DFT-r2SCAN predicts that a (11-20) slab of SrTa4O11 in No. 182 has a VBM depth below vacuum of 7.1 eV.

DFT-r2SCAN gives LaYBi in No. 129 a total magnetic moment per atom of 0.0 Bohr magnetons per atom.

DFT-r2SCAN predicts that LaNi in Cmcm (no spin) has a mass density of 7.22 g cm⁻³, a cohesive energy (E_coh) of 4.56 eV atom⁻¹ and a total density of states (TDOS) at E_F of 0.787 per eV per atom.

DFT-r2SCAN gives a (001) slab of Ti3Re2Cd in No. 123 a surface formation energy of 1.3 J/m².

r2SCAN+rVV10 predicts that MgAl2Te4 in I-4 has a mass density of 4.33 g cm⁻³, a ΔE vs. competing phases of -19 meV per atom and a cohesive energy (E_coh) of 3.45 eV atom⁻¹.

the study of doping limits (r2SCAN+rVV10, against HSE06's band edges) gives Al5Sb3Te3 in No. 25 an n-type doping limit (E_CBM − E_F) of 0.25 eV, a Fermi-level limit for hole doping, measured upward from the top of the valence band of -0.03 eV and a lower of the n-type and p-type doping limits of -0.03 eV.

DFT-HSE06 gives Y3GaO6 in No. 36 a HSE06 minimum same-k energy spacing from the lowest conduction band to the next near the conduction band minimum (up to 5 eV) of 0.94 eV.

r2SCAN+rVV10 predicts that a neutral Cd-site vacancy (V_Cd) in Cd3Te2S in No. 156 has a change in net spin moment caused by a single vacancy of 0.00 μB.